Calculated properties

Crystal; Theory; Remark; Result
one C atom on free-standing monolayer h-BN, four-atom hole around one B (that B and its three neighbours removed); r2SCAN+rVV10; "r2SCAN+rVV10 missed the one such barrier measured; bonds of the sheet break open; the top is no saddle, but the path's highest minimum"; "E_TS for permeation (relative to the free atom) -6.05 eV; saddle-point energy for passage through the sheet, relative to the pristine-sheet adatom -4.99 eV"
individual Se atom on a defect-free, free-standing trigonal prismatic (1H) MoS2 monolayer; r2SCAN+rVV10; "r2SCAN+rVV10 missed the one such barrier measured; bonds of the sheet break open; the guest pulls one of the sheet's atoms from its place"; E_TS for permeation (relative to the free atom) 5.44 eV
one O atom on free-standing graphene with a four-atom hole (one C and its three neighbours) whose 6 rim atoms each carry one H; rev-vdW-DF2 on r2SCAN+rVV10 geometries; "r2SCAN+rVV10 missed the one such barrier measured; partly strain, at r2SCAN+rVV10's lattice constant"; "E_TS for permeation (relative to the free atom) -2.42 eV; energy of the penetration transition state referenced to ½ O2 0.64 eV; saddle-point energy for passage through the sheet, relative to the pristine-sheet adatom -0.25 eV"
one Nb atom on free-standing monolayer 1H-MoS2 with Nb in place of one Mo; rev-vdW-DF2 on r2SCAN+rVV10 geometries; the same calculation in r2SCAN+rVV10 missed its lab check; "energy at the penetration transition state, referenced to the free atom -1.86 eV; saddle-point energy for permeation through the sheet, relative to an adatom on the pristine sheet 1.11 eV"
one N atom on free-standing graphene with a six-atom hole (one ring) whose 6 rim atoms are replaced by O; RPBE-D3(0) on r2SCAN+rVV10 geometries; "r2SCAN+rVV10 missed the one such barrier measured; bonds of the sheet break open; partly strain, at r2SCAN+rVV10's lattice constant"; "E_TS for permeation (relative to the free atom) -1.59 eV; energy of the penetration transition state referenced to ½ N2 3.44 eV; saddle-point energy for passage through the sheet, relative to the pristine-sheet adatom -0.94 eV"
single Cl atom on suspended graphene containing a 21.8° pentagon-heptagon tilt grain boundary; HSE06-D3(BJ) on r2SCAN+rVV10 geometries; "r2SCAN+rVV10 missed the one such barrier measured; bonds of the sheet break open; partly strain, at r2SCAN+rVV10's lattice constant"; "E_TS for permeation (relative to the free atom) 7.84 eV; energy of the penetration transition state referenced to ½ Cl2 9.16 eV; saddle-point energy for passage through the sheet, relative to the pristine-sheet adatom 8.52 eV"
one Br atom on a free-standing trigonal-prismatic (1H) WSe2 monolayer with one missing Se in each face at the closest possible spacing; HSE06-D3(BJ) on r2SCAN+rVV10 geometries; "r2SCAN+rVV10 missed the one such barrier measured; bonds of the sheet break open; new bonds form within the sheet; an electronic state is unsure; partly strain, at r2SCAN+rVV10's lattice constant"; "E_TS for permeation (relative to the free atom) -0.22 eV; energy of the penetration transition state referenced to ½ Br2 0.93 eV; saddle-point energy for passage through the sheet, relative to the pristine-sheet adatom 0.63 eV"